CsAuSe<sub>2</sub>O<sub>8</sub> (space group #2) / DFT-r2SCAN / volume 17.3 Å³ per atom
Ta8AlGaGe2 (space group P422), +1.2% biaxial strain in the (001) plane / HISS+SOC / volume 16.9 Å³ per atom
Pb<sub>4</sub>GeSe<sub>2</sub>Te<sub>3</sub> (space group #160) / DFT (LDA) / volume 28.8 Å³ per atom
MgCd<sub>2</sub>ZnSe<sub>4</sub> (space group #6), pressure: 0.5 GPa / DFT (LDA) / volume 25.4 Å³ per atom
Fe<sub>4</sub>Si<sub>3</sub>Ge (space group #229) / DFT-HSE06 / volume 10.3 Å³ per atom
MgZn<sub>3</sub>S<sub>2</sub>Se<sub>2</sub> (space group #160), uniaxial strain ε = -0.5% along [0001] / MACE-MPA-0 (machine-learned potential) / volume 22.7 Å³ per atom
BaB2PbO6 (space group R-3) / DFT-PBEsol / volume 13.6 Å³ per atom
BeCdSn<sub>2</sub>As<sub>4</sub> (space group #82) / DFT-r2SCAN / volume 25.1 Å³ per atom
BaCa<sub>3</sub>Pd (space group #221) / TPSS / volume 38.9 Å³ per atom
ScAlTa2O8 (space group Imm2) / DFT-HSE06 / volume 11.1 Å³ per atom
Ga3AlN4 (space group R3m), -0.8% uniaxial strain along [11-20] / DFT-PBEsol / volume 11.1 Å³ per atom
Gd<sub>3</sub>AlC (space group #221) / HSEsol / volume 23.7 Å³ per atom